Computed values

trigonal C2 N1 O2 Sc6 in #164
functional: DFT (r2SCAN)
magnetization M: 0.00 μ_B/atom

tetragonal C4 O1 Sc1 Zr4 in #139
functional: DFT (r2SCAN)
magnetization M: 0.00 μ_B/atom

rhombohedral Cd3 O4 Sr1 in #167
functional: PBE0
magnetization M: 0.00 μ_B/atom

orthorhombic Pd1 Zr3 in #63
functional: DFT (r2SCAN)
magnetization M: 0.00 μ_B/atom